Computed values

compound & symmetry & method & result \\
\hline
K$_{2}$Sn(SH)$_{6}$ & R$\bar{3}$ & HSE06 & calculated min. direct gap 3.21 eV; calculated electronic band gap E$_{g}$ with SOC included 3.13 eV; calculated SOC-corrected minimum direct gap 3.20 eV \\
Rb$_{2}$TaCl$_{6}$ & I4/mmm & r2SCAN+rVV10 & antiferromagnetic ordering temperature 11 K; mean-field ordering temperature 26 K; asymptotic Curie temperature -24 K; total magnon bandwidth W$_{mag}$ 14 meV; maximum spin-wave velocity 10 km s⁻¹ \\
LaY$_{2}$SnN & P4/mmm & r2SCAN & elastic stiffness constant C$_{11}$ 161 GPa; elastic stiffness constant C$_{12}$ 63.8 GPa; elastic stiffness constant C$_{13}$ 43.2 GPa; elastic stiffness constant C$_{33}$ 154 GPa; elastic stiffness constant C$_{44}$ 40.6 GPa; elastic stiffness constant C$_{66}$ 70.4 GPa \\
CaGa$_{3}$Ge & Cm & r2SCAN & germanium 4p occupation number per atom 3.0; centroid of the occupied Ge 4p PDOS (E$_{F}$ = 0) -3.33 eV \\
Y$_{2}$RuAu & Fm$\bar{3}$m & r2SCAN & average Bader charge of Y 1.63 e; average Bader charge of Ru -1.64 e; average Bader charge of Au -1.61 e \\
niobium indium carbide MAX phase & - & r2SCAN & interband ε$_{2}$ at 0.5 eV 23; interband ε$_{2}$ at 0.75 eV 25; interband ε$_{2}$ at 1 eV 41; interband ε$_{2}$ at 1.25 eV 20; interband ε$_{2}$ at 1.5 eV 14; interband ε$_{2}$ at 2 eV 17 \\
LaIrPO & P4/nmm & r2SCAN & D(E$_{F}$) with spin-orbit interaction 0.28 per eV per atom; spin-orbit-corrected cohesive energy E$_{coh}$ 6.29 eV/atom \\
Tl2USe2S2 & Immm & r2SCAN+rVV10 shifted to the HSE06 gap & static refractive index n(0) 3.75; high-frequency relative permittivity 14.0; optical constant n at 589 nm 3.32; static electronic birefringence 0.670; double refraction for 589 nm light 0.180; absorption threshold for vertical transitions at α = 1 μm⁻¹ 0.96 eV \\
AuSc$_{5}$Se$_{4}$ & I4/m & r2SCAN & Au 5d PDOS at E$_{F}$ (states/eV/Au atom) 0.035; Sc 3d PDOS at E$_{F}$ (states/eV/Sc atom) 0.48; Se 4p PDOS at E$_{F}$ (states/eV/Se atom) 0.037 \\
yttrium sesquitelluride & R$\bar{3}$m & HSE06 & calculated band gap E$_{g}$ 1.51 eV \\
Cr$_{4}$OF$_{11}$ & P1 & r2SCAN+U & chromium 3d occupation number per atom 3.8; mean energy of the filled chromium 3d states measured from the valence band edge -2.77 eV; oxygen 2p occupation number per atom 4.6; mean energy of the filled oxygen 2p states measured from the valence band edge -3.31 eV; fluorine 2p occupation number per atom 5.6; mean energy of the filled fluorine 2p states measured from the valence band edge -4.25 eV \\
SrMgGaGe2 & I-4m2 & r2SCAN & Sr 4d PDOS at E$_{F}$ (states/eV/Sr atom) 0.27; Ga 4s PDOS at E$_{F}$ (states/eV/Ga atom) 0.093; Ga 4p PDOS at E$_{F}$ (states/eV/Ga atom) 0.24; Ge 4s PDOS at E$_{F}$ (states/eV/Ge atom) 0.068; Ge 4p PDOS at E$_{F}$ (states/eV/Ge atom) 0.41 \\